the gas-phase oxidative addition Ir(hfac)(CO) + SiH4 → IrH(SiH3)(hfac)(CO), hfac: hexafluoroacetylacetonate / PBE0-D3(BJ)//ωB97X-D3(BJ) (remark: the same calculation in ωB97M-V missed its lab check on transition metals' reaction enthalpies) / ΔH of reaction at 298 K -256.4 kJ/mol
gas-phase reaction BiH2Br → BiH + HBr / CCSD(T)//PBE0-D3(BJ) (remark: not checked against measurements; spin-orbit coupling is treated only roughly) / enthalpy change of the reaction at 298 K 86.4 kJ/mol
gas-phase reaction HfCp2Cl2 + B(OH)(OSiH3)2 → Hf(OB(OSiH3)2)Cp2Cl + HCl, second reactant: a molecular model of boron's hydroxyl; surface modeled: silica / ωB97M-V//ωB97X-D3(BJ) (remark: not checked against measurements) / ΔH of reaction at 298 K 17.1 kJ/mol / ΔG$_{rxn}$ (100 °C, 1 bar) 30.4 kJ/mol / ΔG$_{rxn}$ (200 °C, 1 bar) 34.9 kJ/mol / ΔG$_{rxn}$ (300 °C, 1 bar) 39.4 kJ/mol / ΔG$_{rxn}$ (400 °C, 1 bar) 44.0 kJ/mol
gas-phase reaction AlH2(NEtMe) → AlH3 + MeN=CHMe / CCSD(T)//PBE0-D3(BJ) (remark: not checked against measurements) / enthalpy change of the reaction at 298 K 169.9 kJ/mol